Simulation summary

When NbSiC$_2$ in P3m1 (biaxially strained by +1.2% in the (11$\bar{2}$0) plane) is calculated with PET-OMat-S (machine-learned potential), the ΔE vs. the undeformed cell is 4.262 meV/atom and the average in-plane normal stress (+ tensile, − compressive) is 4.592 GPa.
We ran PBE on an atomically thin sheet of PbGeCTe (biaxial strain ε$_∥$ = +2%) (remark: doubtful) and found that its ΔE vs. the undeformed cell is 12.59 meV/atom.
We ran PET-MAD-S 1.6 (machine-learned potential) on W$_3$Mo$_3$B$_2$P$_2$ in Amm2 (biaxially strained by -1% in the (001) plane) and found that its ΔE vs. the undeformed cell is 3.109 meV/atom and its average in-plane normal stress (+ tensile, − compressive) is -3.835 GPa.
We ran PBEsol on an atomically thin sheet of ordered MoS$_{1.5}$Se$_{0.5}$ (biaxial strain ε$_∥$ = -1%) and found that its ΔE vs. the undeformed cell is 3.346 meV/atom and its average in-plane stress (tensile positive) is -1.728 N/m.
We ran PET-OMat-S (machine-learned potential) on Ni$_4$AgCuSn$_2$ in R$\bar{3}$m (+2.25% uniaxial deformation along [0001], cell otherwise fixed) and found that its ΔE vs. the undeformed cell is 4.524 meV/atom and its σ$_{uniaxial}$ (tensile > 0) is 4.344 GPa.
When L12 Fe$_3$Ga ((001) biaxial strain, ε$_∥$ = +1.5%, ε$_⊥$ = 0) is calculated with MACE-MPA-0 (machine-learned potential), the ΔE vs. the undeformed cell is 4.695 meV/atom and the average in-plane normal stress (+ tensile, − compressive) is 3.933 GPa.
We ran r2SCAN+SOC on ThTc$_2$Si$_2$ in I4/mmm ((001) biaxial strain, ε$_∥$ = +1.6%, ε$_⊥$ = 0) (remark: doubtful) and found that its ΔE vs. the undeformed cell is 8.891 meV/atom.
When Ba$_2$HgCuO$_4$ in P4/mmm (biaxially strained by +0.8% in the (100) plane) is calculated with PET-OMat-S (machine-learned potential), the ΔE vs. the undeformed cell is 0.879 meV/atom and the average in-plane normal stress (+ tensile, − compressive) is 0.943 GPa.
We ran PBEsol on Al2PAs in P3m1 (+1.5% biaxial strain in the (0001) plane, other dimensions held) and found that its ΔE vs. the undeformed cell is 5.610 meV/atom and its average in-plane normal stress (+ tensile, − compressive) is 2.746 GPa.
When NaNbN$_2$ in R$\bar{3}$m ([1$\bar{1}$00] axis strained uniaxially by +2%) is calculated with MACE-MPA-0 (machine-learned potential), the ΔE vs. the undeformed cell is 4.411 meV/atom and the σ$_{uniaxial}$ (tensile > 0) is 5.655 GPa.
When CdZnSeTe in P3m1 (-0.8% uniaxial strain along [11-20]) is calculated with Stillinger-Weber (force field), the ΔE vs. the undeformed cell is 0.379 meV/atom and the σ$_{uniaxial}$ (tensile > 0) is -0.540 GPa.
We ran PET-OMAD-S (machine-learned potential) on HfZrTi$_2$O$_8$ in Pm (strained +1.5% in shear between [100] and [010]) and found that its ΔE vs. the undeformed cell is 0.219 meV/atom and its shear component of the stress tensor is 0.260 GPa.
When an atomically thin sheet of ordered W$_{0.5}$Mo$_{0.5}$Se$_2$ (biaxial strain ε$_∥$ = +2%) is calculated with PET-MAD-S 1.6 (machine-learned potential), the ΔE vs. the undeformed cell is 10.65 meV/atom and the average in-plane stress (tensile positive) is 2.531 N/m.
We ran PBE on CuAu-ordered GaAs$_{0.5}$P$_{0.5}$ (biaxially strained by +1% in the (001) plane) and found that its ΔE vs. the undeformed cell is 1.464 meV/atom and its average in-plane normal stress (+ tensile, − compressive) is 1.152 GPa.
We ran SevenNet-0 (machine-learned potential) on Mg$_3$Al$_2$N$_4$ in C2/c (biaxially strained by +2% in the (100) plane) and found that its ΔE vs. the undeformed cell is 5.957 meV/atom and its average in-plane normal stress (+ tensile, − compressive) is 4.140 GPa.
When Mg6ZnS7 in R-3m (-1.5% uniaxial strain along [0001]) is calculated with PBE, the ΔE vs. the undeformed cell is 1.706 meV/atom, the σ$_{uniaxial}$ (tensile > 0) is -1.972 GPa and the hole conductivity effective mass (directional harmonic mean) is 0.889 mₑ.
We ran PBE+D3(BJ) on AgO$_4$I in I$\bar{4}$2m (biaxially strained by +2.4% in the (001) plane) and found that its ΔE vs. the undeformed cell is 3.381 meV/atom and its average in-plane normal stress (+ tensile, − compressive) is 1.356 GPa.
When beta-Sn3N4 in P63/m (-2% biaxial strain in the (11-20) plane) is calculated with LDA, the ΔE vs. the undeformed cell is 8.565 meV/atom and the average in-plane normal stress (+ tensile, − compressive) is -4.391 GPa.
We ran r2SCAN on zinc-blende mercury selenide (biaxially strained by +1.2% in the (111) plane) and found that its ΔE vs. the undeformed cell is 2.085 meV/atom and its average in-plane normal stress (+ tensile, − compressive) is 0.956 GPa.
We ran PBE on GeSi2O6 in C2 (-0.75% uniaxial strain along [001]) and found that its ΔE vs. the undeformed cell is 0.286 meV/atom and its σ$_{uniaxial}$ (tensile > 0) is -0.648 GPa.
When chalcopyrite In$_{0.5}$Ga$_{0.5}$P ((001) biaxial strain, ε$_∥$ = +3%, ε$_⊥$ = 0) is calculated with GFN1-xTB (tight binding), the ΔE vs. the undeformed cell is 19.94 meV/atom and the average in-plane normal stress (+ tensile, − compressive) is 4.133 GPa.
When ordered NbAs$_{0.5}$P$_{0.5}$ in Imm2 (strained +1.8% in shear between [100] and [010]) is calculated with PET-OMAD-S (machine-learned potential), the ΔE vs. the undeformed cell is 2.550 meV/atom and the shear component of the stress tensor is 2.807 GPa.
When LaY$_5$O$_9$ in Cm (biaxially strained by -0.8% in the (001) plane) is calculated with PBE, the ΔE vs. the undeformed cell is 1.599 meV/atom and the average in-plane normal stress (+ tensile, − compressive) is -2.097 GPa.
When ordered Sc$_{0.5}$In$_{0.5}$N in P3m1 ((0001) biaxial strain, ε$_∥$ = +3.6%, ε$_⊥$ = 0) is calculated with LDA, the ΔE vs. the undeformed cell is 38.39 meV/atom and the average in-plane normal stress (+ tensile, − compressive) is 11.53 GPa.